First-principles data

1. cubic In2O3, O self-interstitial next to a W substitutional on In, charge +1, C1 symmetry, local vibrational mode: the highest of 5, mainly a stretch of W-O: r²SCAN tilt of the defect O atom's oscillation direction away from ⟨110⟩ 15 degrees